First-principles data

SrAg3Cd2 (P6/mmm) | r2SCAN meta-GGA | closest Ag–Cd contact distance 2.86 angstrom | closest Sr–Cd contact distance 3.38 angstrom
PtHgTeO₆ (P-31c) | r2SCAN meta-GGA | r2SCAN gap without SOC 1.10 eV